Computed values

1. monoclinic VS₂Cl₂ (C2/m): r2SCAN+rVV10 shifted to the HSE06 gap refractive index at 589 nm (perpendicular to the ab plane) 2.42, refractive index at 589 nm (along b) 2.57, refractive index at 589 nm (along a) 2.59